DFT results

| Crystal | Space group | Theory | Remark | ΔEf [eV/atom] | experiment |
|---|---|---|---|---|---|
| tetragonal Hf1 Pd1 Rh1 Zn1 | I-4m2 | PBEsol | - | -0.8 | - |
| tetragonal Fe4 Sn1 Ti3 | P4/mmm | HSE06 | doubtful: it includes the strain energy of another functional's geometry | 0.2 | - |
| trigonal Au1 Co1 Pd2 Sn2 | P3m1 | r2SCAN | - | -0.1 | - |
| tetragonal Co1 Ir1 Ni6 | P4/mmm | PBEsol | - | 0.0 | - |
| orthorhombic B2 P1 Sb1 | Pmc21 | HSE06 | - | 0.0 | - |
| rhombohedral Co3 Cu1 Ta2 | R-3m | RPA@r²SCAN | - | -0.1 | - |
| orthorhombic Hg1 Li2 S2 Se2 Sn1 | Fmm2 | PBEsol | - | -0.7 | - |
| tetragonal Al3 Co4 Ta1 | P4/mmm | MACE-MPA-0 (machine-learned potential) | - | -0.5 | - |
| monoclinic Cl2 Nb1 O1 | C2/m | rev-vdW-DF2 | - | -2.0 | Cl2 Nb1 O1 (C2): formation enthalpy = -185.1 kcal/mol (298 K) |
| monoclinic Cl2 Hg1 Pb2 Se2 | C2/m | HSE06 | doubtful: it relaxed to a cell whose proportions differ from the given one's by over 8% | -0.7 | - |
| tetragonal Ca1 Mg1 P4 Sn2 | I-4 | PET-MAD-S 1.6+D3(BJ) (machine-learned potential) | - | -0.5 | - |
| trigonal Ag4 Au5 Sn1 | P3m1 | LDA | doubtful: it includes the strain energy of another functional's geometry | 0.2 | - |
| rhombohedral Na2 O6 Se1 Zr1 | R-3 | PBEsol | - | -1.9 | - |
| rhombohedral Ag1 P1 Se2 | R-3m | WC | doubtful: it includes the strain energy of another functional's geometry | 0.0 | - |
| tetragonal As2 Ba2 O1 Zn2 | I4/mmm | MS-PBEl | doubtful: it includes the strain energy of another functional's geometry | -0.9 | - |
| K2SrO2 | P-3m1 | PBEsol | - | -1.7 | - |
| cubic Ir1 Li1 Si1 Zr1 | F-43m | r2SCAN | - | -0.9 | - |
| cubic BaTiO3 | Pm-3m | MACE-MPA-0 (machine-learned potential) | - | -3.2 | BaTiO3 (tetragonal, P4mm): formation enthalpy = -1641 kJ/mol |
| rhombohedral O8 Ta1 V3 | R-3 | TM | - | -2.4 | - |
| triclinic C16H4F6As2S2 | P-1 | r2SCAN | doubtful: it includes the strain energy of another functional's geometry | -0.3 | - |
| rhombohedral As3 B1 Ga4 N2 | R3m | PET-OMAD-S (machine-learned potential) | - | 0.2 | - |
| trigonal Ba3 Fe2 Se9 Sr1 | P3m1 | TM | not the ground state; doubtful: it includes the strain energy of another functional's geometry | -1.1 | - |
| tetragonal Cu6 Ni1 Pt1 | P4/nmm | SevenNet-0 (machine-learned potential) | - | 0.0 | - |
| monoclinic C5H4N2O2 | P21/m | HSE06+D3(BJ) | doubtful: it includes the strain energy of another functional's geometry | -0.3 | - |